Calculated properties

trigonal Ca3Cu2Zn2Bi4 (P-3m1)
functional: r²SCAN+rVV10
real dielectric function ε1(633 nm): 30
ε″(633 nm): 22